compound & space group & functional & phonon-limited resistivity at room temperature along the most conductive direction (r2SCAN) [μΩ·cm] & resistivity anisotropy ρ$_{max}$/ρ$_{min}$ (r2SCAN) & phonon contribution to the resistivity at 77 K (Ziman formula, r2SCAN meta-GGA) [μΩ·cm] & temperature coefficient of the phonon-limited resistivity at room temperature [% per K] & electron transport lifetime τ$_{tr}$ at room temperature (Drude model, r2SCAN) [fs] & unscreened plasma frequency ω$_{p}$ from the r²SCAN functional [eV] \\
\hline
TiVB$_{2}$P & P3m1 & r2SCAN & 25.78 & 1.11 & 1.37 & 0.49 & 54.1 & 1.84 \\